First-principles data

Mg₄Cd₂Y₃Ag₃ (Imm2)
functional: LDA
mean density of states in a window of roughly ±0.4 eV centred on EF: 0.488 states/eV per atom